Computed values

rev-vdW-DF2 run on substitutional Mn at a lattice site 2.3 Å below the stepped Mo(321) surface finished: vertical position of Mn above the clean surface's outermost atoms = -2.36 angstrom, Mn displacement from the ideal lattice site = 0.04 angstrom, minimum Mn–Mo interatomic distance = 2.45 angstrom, Bader charge of the manganese atom = 0.09 e, change in the slab's magnetic moment = 1.8 μB, greatest distance moved by a host atom = 0.10 angstrom
transition-state theory on r²SCAN+rVV10 run on otherwise H-covered Si(001)-2×1, reaction Cl* + H* → HCl(g) (recombinative desorption; both atoms leave one Si atom) with both atoms from the first of two neighbouring top atoms that aren't dimerised (SiH-Cl and GeH-H), 2.36 nm² cell (remark: this method missed its lab check on barriers) finished: log10 of the rate coefficient for crossing the barrier, in s⁻¹, at 400 °C = -5.7, log10 of the rate coefficient for crossing the barrier, in s⁻¹, at 600 °C = -1.2, log10 of the rate coefficient for crossing the barrier, in s⁻¹, at 800 °C = 1.7, log10 of the rate coefficient for crossing the barrier, in s⁻¹, at 1000 °C = 3.6
hybrid DFT (HSE06) run on 3C-SiC (space group No. 216), N at an interstitial site (N(i)), 3C polytype, charge +2, spin 1/2, about C2v symmetry, nucleus: N with 1 C at 1.26 Å and 2 Si at 1.85 Å, part of the defect and with the most spin finished: a_iso(¹⁴N) = 22.2 MHz, dipolar hyperfine coupling T of ¹⁴N (A∥ = A_iso + 2T) = 28.2 MHz, e²Qq/h (¹⁴N) = 1.81 MHz, EFG asymmetry parameter η = 0.35, net unpaired spin inside the atomic Voronoi polyhedron = 0.496 electrons, N_s↑ − N_s↓ in the atom's PAW sphere = 0.014 electrons
DFT-PBEsol run on clean Ti-terminated TiN(111) surface with an adsorbed Ag_3 cluster, most stable configuration found, no reaction with the surface (remark: the same calculation in r2SCAN+rVV10 missed its lab check; the program warned about an electronic state; the slab's magnetism may be an artefact) finished: adatom detachment energy (one atom, final state an isolated adatom) = 0.21 eV
HSE06 on r²SCAN+rVV10 geometries run on Ce-doped t-HfO2 (P42/nmc, 6.25% Ce on cation sites), coherent with the (111) plane of the polar phase at 0% biaxial strain, in its own most stable orientation, one SQS supercell (Hf30Ce2O64) (remark: the same calculation in r2SCAN+rVV10 missed its lab check) finished: ΔE relative to the polar Pca2_1 film = 64.9 meV per formula unit
DFT-PBEsol run on SrOs2P2 (space group No. 139), relaxed using the r2SCAN functional finished: ballistic conductance per unit area across the (001) plane = 0.310 ×10¹⁵ S/m², ballistic conductance per unit area across the (100) plane = 0.392 ×10¹⁵ S/m², ballistic conductance per unit area across the (110) plane = 0.372 ×10¹⁵ S/m², ballistic conductance per unit area across the (101) plane = 0.389 ×10¹⁵ S/m², ballistic conductance per unit area across the (111) plane = 0.369 ×10¹⁵ S/m²
DFT-PBEsol run on diffusion of the Al self-interstitial along the Σ7 (321)[-111] symmetric tilt grain boundary in CsCl-type RuAl (remark: not checked against measurements) finished: migration activation energy E_a,m parallel to [-111] = 1.01 eV
transition-state theory on r²SCAN+rVV10 run on (101)-oriented α-cristobalite SiO2 with 4.9 single surface silanol groups per square nanometer, etch step (*O)Si(CH3)3 + HCl(g) → *OH + SiCl(CH3)3(g) (HCl breaking the last Si-O back bond), A_cell = 1.63 nm² (remark: this method missed its lab check on barriers) finished: log10 of the reaction rate per free site in s⁻¹ from the gas phase at 1 Torr and 25 °C = -15.3, log10 of the reaction rate per free site in s⁻¹ from the gas phase at 1 Torr and 250 °C = -7.9, log10 of the reaction rate per free site in s⁻¹ from the gas phase at 1 Torr and 600 °C = -3.9, base-10 logarithm of the first-order rate constant in s⁻¹ for reaction of the adsorbed reactant at 25 °C = -8.6, base-10 logarithm of the first-order rate constant in s⁻¹ for reaction of the adsorbed reactant at 250 °C = 0.6